{"formula": "Zr4C2SbS", "sg": "P-6m2", "xc": "r²SCAN", "cell volume per atom [Å³ per atom]": 17}
{"formula": "Au7Zn", "sg": "Fm-3m, no. 225", "case": "Ga(Zn), 1 in 4", "xc": "HSE06", "remark": "doubtful: it includes the strain energy of another functional's geometry", "substitution energy [eV]": 0.2}
{"formula": "K2NaCrH6", "sg": "Fm-3m, no. 225", "case": "V(H)^{0}, 30-atom cell", "xc": "r²SCAN", "mean outward relaxation of the nearest neighbours around the defect [angstrom]": 0.053, "maximum host-atom displacement Δr_max [angstrom]": 0.108}
{"formula": "Ti2ZrMoSe8", "sg": "C2/m, no. 12", "xc": "HSE06", "remark": "doubtful: it includes the strain energy of another functional's geometry", "E_f [eV atom⁻¹]": -1.1}
{"formula": "CdHg2ZnS4", "sg": "I-42m, no. 121", "xc": "PBEsol", "bulk modulus B0 [GPa]": 65}
{"formula": "Ag6Au2Al", "sg": "Immm, no. 71", "xc": "PBEsol+D3(BJ)", "density of states within about 0.4 eV of the Fermi energy [states/eV per atom]": 0.281}
{"formula": "Ba2Sr2Cu", "sg": "P4/mmm, no. 123", "case": "Cu(i)^{0}, 30-atom cell, from the pure elements", "xc": "r²SCAN", "defect formation energy [eV]": 0.2}
{"formula": "WSnF5", "sg": "C2/c, no. 15", "xc": "PBEsol", "bulk modulus B0 [GPa]": 31}
{"formula": "La3Pt4Ge4", "sg": "Immm, no. 71", "case": "Ge(i)^{0}, 33-atom cell, from the pure elements", "xc": "PET-OMat-S (machine-learned potential)", "defect formation energy [eV]": 1.6}
{"formula": "Pd4SiP (110) surface", "sg": "I41/amd, no. 141", "case": "8.0 Å film", "xc": "r²SCAN", "remark": "doubtful", "density of states within about 0.2 eV of the Fermi energy [states/eV per atom]": 0.397}
{"formula": "BaAlP2O8", "sg": "P-3m1, no. 164", "case": "Te(P), 16.7% Te", "xc": "AM05", "density of states within about 0.4 eV of the Fermi energy [states/eV per atom]": 0.508}
{"formula": "BiSb3Se4Te2", "sg": "Cm", "case": "sheet, 3 layers", "xc": "r2SCAN+D3(BJ)-ATM", "cleaving energy [J/m2]": 0.2}